Simulation summary

According to r2SCAN molecular dynamics, the recoil ejection of H from the surface of rearranged form of amorphous HfO2 with F, then modified (added HF: 0.8 per nm²) (H atom 2.64 Å below the topmost atom, with 1 H-O bond to the surface, 7.959 eV recoil along the outward surface normal, 1.19 nm² cell, 0 K, single trajectory) (remark: a learned potential made the glass) has a force pulling the H atom back toward the surface at 16.8 fs of 0.77 eV/Å, a force pulling the H atom back toward the surface at 23.24 fs of 0.14 eV/Å and a force pulling the H atom back toward the surface at 29.98 fs of 0.02 eV/Å.